formula & space group & system & theory & remark & highest Γ-point phonon frequency [cm^-1] \\
\hline
Zn$_2$HgCd$_5$Te$_8$ & #156 & - & PBEsol & without LO-TO splitting & 185 \\
BaCaPdCd & R3m & - & HSE06 & without LO-TO splitting & 191 \\
calcium orthogermanate & #55 & - & SevenNet-0 (machine-learned potential) & without LO-TO splitting & 650 \\
HgSb$_2$Se$_2$Cl$_2$ & #12 & - & r2SCAN & without LO-TO splitting & 215 \\
In$_6$P$_4$SbAs & #8 & +3% (010) biaxial strain & r2SCAN & without LO-TO splitting & 301 \\
Al$_2$In$_4$PSb$_5$ & #156 & +3% (0001) biaxial strain, out-of-plane dimension fixed & PET-OMat-S (machine-learned potential) & without LO-TO splitting & 298 \\
Sr2ZnCd3Ga2Si2 & C2 & - & PBEsol & without LO-TO splitting & 327 \\
ScHfSnN & P-6m2 & - & SevenNet-0 (machine-learned potential) & without LO-TO splitting & 416 \\
ordered Ga$_{0.4}$Al$_{0.6}$As & #8 & -2.4% uniaxial deformation along [100] & r2SCAN & without LO-TO splitting & 379 \\
BaFeRhP2 & I-4m2 & - & HSE06 & without LO-TO splitting & 414 \\
BiIn$_4$Sb$_2$Se & #121 & +1% (100) biaxial strain & r2SCAN & without LO-TO splitting & 164 \\
Ag$_3$Li & #221 & - & rev-vdW-DF2 & without LO-TO splitting & 296 \\